{"formula": "reaction MoO2(acac)* → MoO(acac)* + O* on Mo(110)", "case": "acac: acetylacetonate", "xc": "RPBE//rev-vdW-DF2", "remark": "this method puts whole depositions too far uphill", "ΔrE for separately adsorbed species [eV]": -1.32}
{"formula": "bare (001) face of tetragonal-phase SrTiO3, terminated by a SrO plane", "case": "etch step HF(g) → F (on 2 Sr) + H (on 1 O) (HF splitting its H-F bond, starting over Sr and O), 1.21 nm^2 surface supercell", "xc": "RPBE//r²SCAN+rVV10", "remark": "not checked against measurements", "energy change from the separated reactants to the product [eV]": -1.94}
{"formula": "isomerization of the cyclic adsorbate cyclo[CCHCHCCHCH]* to ring-opened CHCHCCHCHC* on W(110)", "xc": "RPBE//rev-vdW-DF2", "remark": "not checked against measurements", "ΔrE for separately adsorbed species [eV]": -1.43}
{"formula": "NH2NH* → NH2* + NH* on Ru(10-15)", "xc": "rev-vdW-DF2", "remark": "not checked against measurements", "ΔrE for separately adsorbed species [eV]": -1.92}
{"formula": "conversion of the ring species cyclo[C(CHCH)CCHCHCH]* to cyclo[C(CHC)CCHCHCH]* with release of H* onto Rh(211)", "xc": "RPBE//rev-vdW-DF2", "remark": "not checked against measurements", "ΔrE for separately adsorbed species [eV]": -0.14}
{"formula": "otherwise clean Ge(001)-2×1", "case": "reaction BCl2* → BCl* + Cl* (decomposition of an adsorbed fragment; the group's Cl moves to a surface Ge atom that is two bonds from its site, and its B atom bonds to a surface Ge atom that is two bonds from its site) at the two atoms of one dimer (Ge-BCl2 and Ge-Cl), 2.56 nm² cell", "xc": "HSE06-D3(BJ)//r²SCAN+rVV10", "remark": "not checked against measurements", "E_rxn [eV]": 0.82, "reaction energy into the product at the optimal site identified [eV]": 0.39}
{"formula": "SiCl3F* ⟶ SiCl3* + F* at the Si-terminated (011) facet of PtSi (lattice constants b < a < c)", "xc": "r²SCAN+rVV10//rev-vdW-DF2", "remark": "not checked against measurements", "ΔrE for separately adsorbed species [eV]": -1.50}
{"formula": "Si(100)-(2×1), with one H on each dimer atom", "case": "reaction Si-H* + Mo(PhEt)2 → Si-Mo(PhEt)(PhEt·H)* (Mo(PhEt)2 = bis(ethylbenzene)molybdenum), 1.18 nm² cell", "xc": "r²SCAN+rVV10", "remark": "not checked against measurements; a structure isn't fully relaxed", "adsorbed-product state energy with respect to the isolated reactants [eV]": 0.12}
{"formula": "the reaction cyclo[CH2CH2CH2CH2CH]* → cyclo[CH2CH2CH2CHCH]* + H* on Al/Co-terminated CoAl(110)", "xc": "RPBE//rev-vdW-DF2", "remark": "not checked against measurements", "ΔrE for separately adsorbed species [eV]": -0.79}
{"formula": "hydrogen transfer from adsorbed Ta(CH3)(NH3)Cl2 to the N-terminated ε-TaN(10-11) surface to form adsorbed Ta(CH3)(NH2)Cl2", "xc": "rev-vdW-DF2", "remark": "this method puts whole depositions too far uphill", "ΔrE for separately adsorbed species [eV]": -1.43}
{"formula": "the reaction Al(CH3)ClF* → Al(CH3)F* + Cl* on Al/Rh-terminated RhAl(110)", "xc": "optB88-vdW//rev-vdW-DF2", "remark": "this method puts whole depositions too far uphill", "ΔrE for separately adsorbed species [eV]": 0.00}
{"formula": "step in which adsorbed CH2NC(CH3)NC and adsorbed O react to give adsorbed CHNC(CH3)NC and adsorbed OH on Co(0001)", "xc": "RPBE//rev-vdW-DF2", "remark": "not checked against measurements", "ΔrE for separately adsorbed species [eV]": -0.01}